## BiFeO3 (R-3c)
r2SCAN results
calculated density: 8.630 g/cm3
average nearest-neighbour interatomic distance: 2.078 angstrom
cell length a: 5.602 angstrom
lattice parameter c: 13.29 angstrom
average of the 12 shortest interatomic distances from the Bi site: 2.793 angstrom
experimental value: BiFeO3 (R3c): density 8.31 g/cm³ (polycrystal, pycnometer)

## Au3BaSi (R3m, No. 160)
r2SCAN results
calculated density: 10.77 g/cm3
average nearest-neighbour interatomic distance: 2.627 angstrom
cell length a: 6.802 angstrom
lattice parameter c: 8.736 angstrom
minimum nearest-neighbour distance for Au: 2.429 angstrom

## Ga2TeS4 (C2/m, No. 12)
r²SCAN+D3(BJ) results
calculated density: 3.994 g/cm3
average nearest-neighbour interatomic distance: 2.317 angstrom
cell length a: 11.88 angstrom
length of lattice vector b: 3.725 angstrom
lattice parameter c: 9.113 angstrom
conventional unit-cell parameter β: 125.4 degrees

## Hg3Zn3SeS3Te2 (Cm)
r2SCAN results
calculated density: 6.495 g/cm3
average nearest-neighbour interatomic distance: 2.470 angstrom
cell length a: 15.46 angstrom
length of lattice vector b: 4.204 angstrom
lattice parameter c: 10.04 angstrom
conventional unit-cell parameter β: 105.7 degrees

## Al2Co (P4/mmm, No. 123)
r2SCAN results
calculated density: 4.274 g/cm3
average nearest-neighbour interatomic distance: 2.429 angstrom
cell length a: 4.085 angstrom
lattice parameter c: 2.628 angstrom
average of the 5 shortest interatomic distances from the Al site: 2.469 angstrom

## SnIn2ZnO6 (R-3, No. 148)
r2SCAN results
calculated density: 6.848 g/cm3
average nearest-neighbour interatomic distance: 2.081 angstrom
cell length a: 5.426 angstrom
lattice parameter c: 14.54 angstrom
average of the 6 shortest interatomic distances from the Sn site: 2.072 angstrom

## PbIn2GeTe2 (Cm, No. 8)
r²SCAN+rVV10 results
calculated density: 6.147 g/cm3
average nearest-neighbour interatomic distance: 2.750 angstrom
mean bond length at the Ge site for 4-fold coordination: 2.677 angstrom
mean bond length at the Pb site for 4-fold coordination: 2.740 angstrom

## Ir3PtRh4 (R-3m)
r2SCAN results
calculated density: 17.44 g/cm3
average nearest-neighbour interatomic distance: 2.709 angstrom
cell length a: 5.419 angstrom
lattice parameter c: 13.29 angstrom
mean bond length at the Ir site for 12-fold coordination: 2.711 angstrom
mean bond length at the Pt site for 12-fold coordination: 2.711 angstrom

## Li4Te3S (P1, No. 1)
r2SCAN results
calculated density: 3.639 g/cm3
average nearest-neighbour interatomic distance: 2.616 angstrom
cell length a: 4.775 angstrom
length of lattice vector b: 6.308 angstrom
lattice parameter c: 6.936 angstrom
average S nearest-neighbor distance: 2.490 angstrom

## In3ZnBa (I4mm, No. 107)
r2SCAN results
calculated density: 6.623 g/cm3
average nearest-neighbour interatomic distance: 2.933 angstrom
cell length a: 4.779 angstrom
lattice parameter c: 12.02 angstrom
In-site bond distance averaged over the first neighbor shell: 2.921 angstrom

## Cu2YLaS4 (P-3m1, No. 164)
r2SCAN results
calculated density: 3.642 g/cm3
average nearest-neighbour interatomic distance: 2.291 angstrom
cell length a: 4.252 angstrom
lattice parameter c: 14.07 angstrom
S-site bond distance averaged over the first neighbor shell: 2.113 angstrom

## SnZr3O8 (Immm, No. 71)
r2SCAN results
calculated density: 5.658 g/cm3
average nearest-neighbour interatomic distance: 2.084 angstrom
cell length a: 6.499 angstrom
length of lattice vector b: 6.836 angstrom
lattice parameter c: 6.876 angstrom
mean bond length at the Sn site for 6-fold coordination: 2.080 angstrom

## Al2NbCu (P4/mmm, No. 123)
r2SCAN results
calculated density: 5.926 g/cm3
average nearest-neighbour interatomic distance: 2.730 angstrom
cell length a: 3.961 angstrom
lattice parameter c: 3.758 angstrom
average of the 12 shortest interatomic distances from the Cu site: 2.754 angstrom

## Al2In2PAs3 (P-4m2, No. 115)
r2SCAN results
calculated density: 4.501 g/cm3
average nearest-neighbour interatomic distance: 2.500 angstrom
cell length a: 4.125 angstrom
lattice parameter c: 11.69 angstrom
average of the 4 shortest interatomic distances from the As site: 2.523 angstrom

## Ga2FeAsS3 (Cm)
r2SCAN results
remark: not the ground state
calculated density: 3.829 g/cm3
average nearest-neighbour interatomic distance: 2.275 angstrom
cell length a: 12.84 angstrom
length of lattice vector b: 3.797 angstrom
lattice parameter c: 6.600 angstrom
conventional unit-cell parameter β: 98.97 degrees

## Zn2CdS3 (Imm2, No. 44)
r2SCAN results
calculated density: 4.404 g/cm3
average nearest-neighbour interatomic distance: 2.365 angstrom
cell length a: 3.900 angstrom
length of lattice vector b: 11.77 angstrom
lattice parameter c: 5.576 angstrom
average of the 4 shortest interatomic distances from the S site: 2.405 angstrom